Simulation summary

Calculations on zircon-type CaCrO4 with PBEsol yield an elastic constant C33 of 187.7 GPa, an elastic constant C44 of 32.39 GPa, a Poisson's ratio (Hill average) of 0.332, a longitudinal speed of sound in a polycrystal of 6.054 km/s, a transverse speed of sound in a polycrystal of 3.038 km/s and an elastic Debye temperature of 425.6 K.
Calculations on rhombohedral PtNi2Si4 in R-3m, No. 166 (at a pressure of 3 GPa) with r2SCAN yield a volume of 13.3 Å³/atom.
Calculations on orthorhombic GeNb3C3Sn in Pmm2, No. 25 (biaxial ε_∥ = +1%, (001) plane) with rVV10 yield a density of states within about 0.2 eV of the Fermi level of 0.503 states/eV per atom, an energy relative to the unstrained cell of 1.253 meV/atom and a mean in-plane stress, positive in tension of 1.172 GPa.
Calculations on trigonal Ta2ZrMoP4 in P3m1, No. 156 with r²SCAN+SOC yield a formation energy of -1.00 eV/atom.